First-principles data

MnTe (manganese(II) telluride) (P6$_{3}$/mmc, No. 194); HSE06; largest spin moment on one atom 4.342 μB; vs experiment: ordered moment 5 μB (NiAs type, for Mn)
HfTi$_{2}$VO$_{8}$ (Imm2, No. 44); PBEsol; energy of formation -3.04 eV/atom
ordered Hf$_{0.5}$Zr$_{0.5}$Ge (P4/mmm, No. 123); SevenNet-0 (machine-learned potential); elastic constant C44 12.34 GPa; Poisson's ratio (Hill average) 0.367; longitudinal speed of sound in a polycrystal 4.183 km/s; transverse speed of sound in a polycrystal 1.917 km/s; elastic Debye temperature 235.2 K
Mo$_{4}$AlS$_{8}$ (F-43m, No. 216), external pressure of 4.5 GPa; rSCAN; net moment 0.07 μB/atom
LiAu (R-3m); SCAN; density of states within about 0.2 eV of the Fermi level 0.282 states/eV per atom; mean Fermi velocity 10.45 10⁵ m/s
Ge$_{6}$Si$_{5}$C (P3m1, No. 156); LDA; energy of formation 0.25 eV/atom
NiSc$_{2}$SnO$_{6}$ (P-6m2, No. 187); CHGNet 0.3.0 (machine-learned potential); elastic constant C11 206.4 GPa; elastic constant C12 209.6 GPa; elastic constant C13 111.5 GPa; elastic constant C33 199.4 GPa; elastic constant C44 48.61 GPa
AuBi (P3m1); LDA; density of states within about 0.4 eV of the Fermi level 0.473 states/eV per atom